First-principles data

| Crystal | Space group | System | Method | Remark | Result |
|---|---|---|---|---|---|
| Cu2CdGeTe4 | I-42m | Au substituting for Cu, 25% Au | ωB97X | doubtful | calculated maximum bandgap in the neighbourhood of the Fermi energy 4.451 eV |
| Al1 Bi1 Ni2 Ti2 | I-42d | (110) slab, 6.2-Å-thick slab | HSE06 | - | calculated Eg 0.00 eV |